Computed values

LiGaS2 (I-42d) was studied in DFT-r2SCAN, where its formation energy equals -1.19 eV/atom.
ZnMoTeO6 (P21212, orthorhombic) was studied in DFT-HSE06, where its formation energy equals -1.52 eV/atom.
ScZr2Ni2 (R-3, rhombohedral) was studied in DFT-r2SCAN, where its formation energy equals -0.31 eV/atom.
Mo3AsTe3 (P63/m, hexagonal) was studied in r2SCAN+rVV10, where its formation energy equals -0.17 eV/atom.
Within r2SCANh, Tl3BaSr8Nb12O39N (Pm, monoclinic) (NSP calculation) is found to have a formation energy of -2.96 eV/atom.
Within DFT-r2SCAN, KNi10Ge5 (P4/m, tetragonal) is found to have a formation energy of -0.19 eV/atom.
Within r2SCAN+rVV10, Ag11Cu4Ta4SbTe20 (P-4) is found to have a formation energy of -0.17 eV/atom.
Fe2Co2BeAs2 (I4/m) was studied in DFT-r2SCAN, where its formation energy equals -0.05 eV/atom.
Ta3Ge (P4/nmm) was studied in DFT-r2SCAN, where its formation energy equals -0.10 eV/atom.
NaPd7 (P63/mmc, hexagonal) was studied in BEEF-vdW, where its formation energy equals -0.05 eV/atom.
Within r2SCAN+U, Rb12AuU5Br36 (P-1, triclinic) is found to have a formation energy of -1.71 eV/atom.
Within DFT-r2SCAN, W2Se3S (R3m, rhombohedral) is found to have a formation energy of -0.68 eV/atom.
Pb2Bi2Cu2O4TeSe (Pmma, orthorhombic) was studied in r2SCAN+rVV10, where its formation energy equals -0.89 eV/atom.
ScV2O4 (Fd-3m, cubic) was studied in DFT-r2SCAN, where its formation energy equals -2.95 eV/atom.
InTaF8 (P4/m) was studied in r2SCAN+rVV10, where its formation energy equals -3.03 eV/atom.
TaAsO4 (P21/c, monoclinic) was studied in DFT-r2SCAN, where its formation energy equals -2.30 eV/atom.